Computed values

| Formula | Symmetry | Case | Method | Remark | Result |
|---|---|---|---|---|---|
| HSbS2 | C2/m | +0.8% biaxial strain in the (010) plane | rVV10 | without LO-TO splitting | highest-frequency Γ mode without LO–TO splitting 2496 cm⁻¹ |
| chalcopyrite AgGaS2 | I-42d | - | PBEsol+SOC | - | lowest optical phonon frequency at Γ (imaginary shown as negative) 35.03 cm⁻¹ |
| GeSc₂Se₄ | R3m | - | HSE06 hybrid DFT | doubtful: it includes the strain energy of another functional's geometry | ΔE_f -1.4 eV per atom |
| TaNb₂RuN₄ | Pmm2 | - | DFT (PBEsol) | - | atomic volume 10 Å^3/atom |
| Ag2HgGeS4 | I-42m | - | r2SCAN meta-GGA | - | lowest optical phonon frequency at Γ (imaginary shown as negative) 21.97 cm⁻¹ |
| Sc₄C₂SbP | P6̄m2 | - | r²SCAN+rVV10 | - | ΔE_f -1.0 eV per atom |
| InAlBSb₃ | Cm | - | DFT (PBEsol) | - | atomic volume 26 Å^3/atom |
| SnGe₇C₂ | I4̄m2 | biaxially strained by +1% in the (100) plane | r2SCAN meta-GGA | doubtful | electronic density of states near the Fermi level (within about 0.2 eV) 0.145 states/eV per atom |
| ScNb₂Si | P4/mmm | lattice fixed to that of ScNb₂Al | BEEF-vdW | - | electronic density of states near the Fermi level (within about 0.2 eV) 0.887 states/eV per atom |
| Ba2ZnSbO6 | Fm-3m | - | r2SCAN meta-GGA | - | mass per unit volume 6.742 g/cc; mean NN distance 2.183 Å; cell length a 8.191 Å; mean distance between the zinc site and the 6 closest atoms 2.105 Å |
| indium(I) tetrafluoroborate | I4̄2m | - | DFT (PBEsol) | - | m_e* 0.74 m_e |
| Hf2RhAu3 | P4mm | -0.5% uniaxial strain along [110] | HSE06 hybrid DFT | - | calculated bandgap 0.0 eV |